DFT results

According to HSE, La$_{2}$O$_{2}$(SO$_{4}$) (lanthanum oxysulfate) (I$\bar{4}$2m) has a calculated minimum direct band gap of 6.79 eV and a calculated band-gap energy (incl. SOC) of 6.73 eV. In the lab, La2O2(SO4) (monoclinic, C2/c) shows a band gap of 5.3 eV.
At the HSE level, cubic Cs2KZrCl6 (#225) shows a calculated minimum direct band gap of 1.66 eV.
At the r²SCAN level, LaCuOTe (lanthanum copper oxytelluride) (P4/nmm) shows a calculated minimum direct band gap of 1.48 eV and a calculated band-gap energy (incl. SOC) of 1.32 eV. Experimentally, LaCuOTe (P4/nmm) has a band gap of 2.31 eV (298 K, bulk sample) and a band gap of 2.31 eV (P4/nmm, 298 K, bulk).
According to HSE, Cs2Y2UTe6 (C2/m) has a calculated minimum direct band gap of 1.81 eV.
According to HSE, Sr$_{3}$CaMn$_{2}$O$_{5}$S$_{2}$ (I$\bar{4}$m2) has a calculated minimum direct band gap of 2.90 eV.
At the HSE level, La$_{2}$MgO$_{4}$ (Cmce) shows a calculated minimum direct band gap of 4.67 eV and a calculated band-gap energy (incl. SOC) of 4.65 eV.
At the HSE level, CeCd$_{3}$P$_{3}$ (P6$_{3}$/mmc) shows a calculated minimum direct band gap of 1.16 eV.
At the r²SCAN+rVV10 level, CaAl$_{2}$Cl$_{8}$ (I4$_{1}$/acd) shows a calculated minimum direct band gap of 6.18 eV.
According to HSE, TlCa2TaO6 (R3) has a calculated minimum direct band gap of 4.18 eV, a calculated band-gap energy (incl. SOC) of 3.93 eV and a calculated minimum direct band gap with spin-orbit coupling of 4.18 eV.
At the HSE level, Na2Ni2TiS4 (C2/m) shows a calculated minimum direct band gap of 1.23 eV.
According to GW (G0W0@r²SCAN), scheelite-type barium tungstate (I4$_{1}$/a) has a calculated minimum direct band gap of 7.42 eV, a quasiparticle residue at the top of the valence band of 0.77, a Z(CBM) of 0.82, a calculated band-gap energy (incl. SOC) of 7.31 eV and a calculated minimum direct band gap with spin-orbit coupling of 7.38 eV.
According to HSE, C$_{17}$H$_{14}$CuN$_{3}$S (P$\bar{1}$) has a calculated minimum direct band gap of 2.15 eV and a calculated band-gap energy (incl. SOC) of 2.15 eV.
According to HSE, BaCuAmO$_{2}$(BO$_{3}$) (P4bm) has a calculated minimum direct band gap of 2.53 eV.
According to HSE, Na2LaTmTe4 (P2/m) (remark: 4f levels left out) has a calculated minimum direct band gap of 1.90 eV, a calculated band-gap energy (incl. SOC) of 1.63 eV and a calculated minimum direct band gap with spin-orbit coupling of 1.63 eV.
According to HSE, BiSiSe3 (R-3) has a calculated minimum direct band gap of 1.30 eV, a calculated band-gap energy (incl. SOC) of 0.72 eV and a calculated minimum direct band gap with spin-orbit coupling of 0.72 eV.
At the HSE level, K$_{2}$MgPd$_{2}$O$_{6}$ (C2/m) shows a calculated minimum direct band gap of 3.45 eV and a calculated band-gap energy (incl. SOC) of 3.24 eV.